Calculations on SiH<sub>2</sub>I adsorbed on the CH<sub>2</sub>CHCH<sub>2</sub>-precovered Si-terminated NiSi<sub>2</sub>(111) surface (5.2 CH<sub>2</sub>CHCH<sub>2</sub>/nm²) (supercell area of 1.15 nm²) with rev-vdW-DF2 (remark: the surface itself rearranges; the layer has a lower arrangement that the search missed; the search may have missed a lower arrangement of the layer) yield a shortest Si(adsorbate)–Si(surface) bond length of 2.34 Å, a longest Si–H bond in the adsorbed species of 1.49 Å and a d(Si–I) in the adsorbate of 2.53 Å.